Within HSE06, a nearest-neighbor Ti$_{\mathrm{Zr}}$–Sc$_{\mathrm{Zr}}$ pair in monoclinic ZrO$_{2}$ (charge 0, spin 1/2, about C1 symmetry, nucleus: O with 2 Zr at 2.05 to 2.07 Å and 1 Sc at 2.12 Å, 2.69 Å from the atom with the most spin) (remark: a lower, rearranged state exists) is found to have a principal component of A(¹⁷O) with the smallest absolute value of 0.51 MHz, an oxygen-17 hyperfine interaction tensor eigenvalue with the middle absolute value of 0.84 MHz, a ¹⁷O HFC principal value A$_{ii}$ (greatest in magnitude) of -26.3 MHz and a core-polarisation term of the isotropic ¹⁷O HFCC of 7.54 MHz.